DFT results

When Sc at the Σ9 (221)[1-10] symmetric tilt grain boundary in bcc Mo (1.12 solute atoms per nm²) is calculated with r2SCAN (remark: this method missed its lab check), the segregation energy from its most stable site in bulk Mo (negative if bound) (most stable site) is -1.34 eV.